mBJ predicts that AlInNa₂O₁₂Si₄ [C2, monoclinic] (-1.2% biaxial strain in the (001) plane) has an average electron effective mass of 0.53 m_0.
PBEsol+U gives CaO₆SrTi₂ [Cmcm, orthorhombic] (remark: doubtful) an average electron effective mass of 0.76 m_0.
DFT-r2SCAN predicts that α-quartz O₂Si [P3₂21, trigonal] (at 6 GPa) has an average electron effective mass of 0.47 m_0. In the lab, O2Si (amorphous) shows an electron mass of 0.5 m_e (film, tunnelling effective mass, thermally grown thin oxide, Fowler-Nordheim tunnelling).
DFT-PBE predicts that O₄SiSn [F-43m, cubic] has an average electron effective mass of 0.46 m_0.